Simulation summary

According to PBEsol, rutile GeO2 (space group P42/mnm) (+4.5% shear strain between [100] and [001]) has a ⟨dNN⟩ of 1.863 Å, a distance from oxygen to the closest atom in its first coordination shell of 1.863 Å and a maximum distance from O to its first-shell neighbors of 1.916 Å. At the PBEsol level, an atomically thin sheet of Sn3PbO4 (+1.6% in-plane uniaxial strain perpendicular to the shortest lattice vector) shows a ⟨dNN⟩ of 2.228 Å, a thickness t measured between outermost atomic centres of 2.418 Å, a distance from lead to the closest atom in its first coordination shell of 2.334 Å, a maximum distance from Pb to its first-shell neighbors of 2.334 Å and a resulting in-plane strain in the transverse direction of 0.005 %. According to PBEsol, tetragonal Ag2Cd (space group #139) (+1.5% biaxial (001) strain at constant perpendicular cell length) has a ⟨dNN⟩ of 2.867 Å, a distance from cadmium to the closest atom in its first coordination shell of 2.888 Å and a maximum distance from Cd to its first-shell neighbors of 3.436 Å. According to r2SCAN, hexagonal MoPt9 (space group #187) (at the lattice parameters of MoRu9) has a ⟨dNN⟩ of 2.644 Å and a ⟨d⟩ from the Pt site to its 12 NNs of 2.690 Å. At the r2SCAN level, hexagonal CaPb2 (space group #194) (at the lattice parameters of CaIn2) shows a ⟨dNN⟩ of 3.030 Å and a ⟨d⟩ from the Pb site to its 10 NNs of 3.266 Å. According to PBEsol, w-BAs has a ⟨dNN⟩ of 2.063 Å, an a-axis length of 3.361 Å, a cell parameter along the c axis of 5.565 Å and a ⟨d⟩ from the B site to its 4 NNs of 2.068 Å. At the PBE+D3(BJ) level, hexagonal Sn2S3Se (space group #187) (at the lattice parameters of W2S3Se) shows a ⟨dNN⟩ of 2.596 Å and a ⟨d⟩ from the Sn site to its 6 NNs of 2.597 Å. According to rVV10, monoclinic SnGe7S8 (space group #8) (at the lattice parameters of SnGe7Se8) has a ⟨dNN⟩ of 2.483 Å and a ⟨d⟩ from the S site to its 3 NNs of 2.552 Å. According to PBEsol, tetragonal SnWO5 (space group #107) (at the lattice parameters of TiWO5) has a ⟨dNN⟩ of 1.823 Å and a ⟨d⟩ from the Sn site to its 5 NNs of 1.924 Å. According to PBEsol, trigonal CdHgMn2S4 (space group #156) (at the lattice parameters of CdHgZn2S4) has a ⟨dNN⟩ of 2.400 Å and a ⟨d⟩ from the Mn site to its 4 NNs of 2.375 Å. According to PBE, an atomically thin sheet of Re2Se3S has a ⟨dNN⟩ of 2.458 Å, a thickness t measured between outermost atomic centres of 3.549 Å, an a-axis length of 3.127 Å, a b of 5.912 Å and a ⟨d⟩ from the Re site to its 6 NNs of 2.519 Å. At the r2SCAN level, orthorhombic Pb3WO5BrCl (space group #63) (-3% biaxial (010) strain at constant perpendicular cell length) shows a ⟨dNN⟩ of 2.217 Å, a distance from bromine to the closest atom in its first coordination shell of 3.035 Å and a maximum distance from Br to its first-shell neighbors of 3.052 Å. At the PBEsol level, rhombohedral Ga3Al2Sb3Bi2 (space group #160) (+2% biaxial (0001) strain at constant perpendicular cell length) shows a ⟨dNN⟩ of 2.704 Å, a distance from gallium to the closest atom in its first coordination shell of 2.671 Å and a maximum distance from Ga to its first-shell neighbors of 2.756 Å. According to r2SCAN, trigonal Ru6Ir (space group #164) (+1.6% biaxial (10-10) strain at constant perpendicular cell length) has a ⟨dNN⟩ of 2.672 Å, a distance from ruthenium to the closest atom in its first coordination shell of 2.638 Å and a maximum distance from Ru to its first-shell neighbors of 2.754 Å. At the PBE level, rocksalt ScN (strained +2.25% in shear between [001] and [110]) shows a ⟨dNN⟩ of 2.259 Å, a distance from nitrogen to the closest atom in its first coordination shell of 2.259 Å and a maximum distance from N to its first-shell neighbors of 2.259 Å. At the LDA level, a sheet of Nb3WS4Se4 (+1% uniaxial strain in its plane, at right angles to a shortest lattice vector) shows a ⟨dNN⟩ of 2.454 Å, a thickness t measured between outermost atomic centres of 3.324 Å, a distance from sulfur to the closest atom in its first coordination shell of 2.398 Å, a maximum distance from S to its first-shell neighbors of 2.450 Å and a resulting in-plane strain in the transverse direction of -0.286 %. According to r2SCAN, tetragonal BaSrHf2O6 (space group #123) (strained +4.5% in shear between [001] and [110]) has a ⟨dNN⟩ of 2.223 Å, a distance from oxygen to the closest atom in its first coordination shell of 2.041 Å and a maximum distance from O to its first-shell neighbors of 2.095 Å. At the PBEsol level, MoCoNiSi3 (space group R3m) (+1.6% biaxial strain in the (0001) plane, other dimensions held) shows a ⟨dNN⟩ of 2.361 Å, a distance from nickel to the closest atom in its first coordination shell of 2.352 Å and a maximum distance from Ni to its first-shell neighbors of 2.509 Å. At the PBEsol level, wurtzite MgO (space group #186) (at the lattice parameters of ZnO) shows a ⟨dNN⟩ of 1.966 Å and a ⟨d⟩ from the Mg site to its 4 NNs of 1.971 Å. According to PBEsol, monoclinic GeSiO4 (space group #4) (uniaxial strain ε = +1.6% along [001]) (remark: doubtful) has a ⟨dNN⟩ of 1.665 Å. At the PBEsol level, tetragonal ScPb2BiO6 (space group #123) (at the lattice parameters of ScPb2NbO6) shows a ⟨dNN⟩ of 2.150 Å and a ⟨d⟩ from the Bi site to its 6 NNs of 2.020 Å. At the r2SCAN level, tetragonal Cu2GeO4 (space group #121) (at the lattice parameters of Cu2SiO4) shows a ⟨dNN⟩ of 1.802 Å and a ⟨d⟩ from the Ge site to its 4 NNs of 1.761 Å. According to PBEsol, Mg3ZnSe4 (space group R-3m) (+4.5% shear strain between [0001] and [1-100]) has a ⟨dNN⟩ of 2.659 Å, a distance from zinc to the closest atom in its first coordination shell of 2.614 Å and a maximum distance from Zn to its first-shell neighbors of 2.754 Å. According to PBEsol, monoclinic InGaAl2O6 (space group #8) (+4.5% biaxial (100) strain at constant perpendicular cell length) has a ⟨dNN⟩ of 1.876 Å, a distance from aluminum to the closest atom in its first coordination shell of 1.786 Å and a maximum distance from Al to its first-shell neighbors of 1.861 Å. At the r2SCAN level, Pb2CrMoO8 (space group I-4m2) (on the lattice of Ca2CrMoO8) (remark: doubtful) shows a ⟨dNN⟩ of 1.816 Å and a ⟨d⟩ from the Pb site to its 8 NNs of 2.471 Å. At the PBE level, hexagonal Co2CuAl (space group #187) (at the lattice parameters of Co2AgAl) shows a ⟨dNN⟩ of 2.595 Å and a ⟨d⟩ from the Cu site to its 12 NNs of 2.685 Å. At the PBEsol level, tetragonal WTaGeSi3 (space group #99) (strained +6.75% in shear between [100] and [001]) shows a ⟨dNN⟩ of 2.601 Å, a distance from tantalum to the closest atom in its first coordination shell of 2.613 Å and a maximum distance from Ta to its first-shell neighbors of 2.737 Å. At the PBEsol level, monoclinic WTi3Si4 (space group #6) (+1% uniaxial deformation along [100], cell otherwise fixed) shows a ⟨dNN⟩ of 2.468 Å, a distance from silicon to the closest atom in its first coordination shell of 2.394 Å and a maximum distance from Si to its first-shell neighbors of 2.733 Å. At the PBEsol level, LiCrPBr (space group P3m1) (+4.5% biaxial strain in the (0001) plane, other dimensions held) shows a ⟨dNN⟩ of 2.564 Å, a distance from lithium to the closest atom in its first coordination shell of 2.674 Å and a maximum distance from Li to its first-shell neighbors of 2.881 Å. At the PBE level, trigonal Ga3AlN3Sb (space group #156) (at the lattice parameters of Ga3AlN3As) shows a ⟨dNN⟩ of 2.045 Å and a ⟨d⟩ from the Sb site to its 4 NNs of 2.648 Å. According to rev-vdW-DF2, α-SnS (+3% biaxial (100) strain at constant perpendicular cell length) has a ⟨dNN⟩ of 2.652 Å, a distance from tin to the closest atom in its first coordination shell of 2.652 Å and a maximum distance from Sn to its first-shell neighbors of 2.715 Å. According to r2SCAN, rhombohedral Sc4InN5 (space group #166) (+1.5% uniaxial deformation along [11-20], cell otherwise fixed) has a ⟨dNN⟩ of 2.262 Å, a distance from indium to the closest atom in its first coordination shell of 2.309 Å and a maximum distance from In to its first-shell neighbors of 2.328 Å.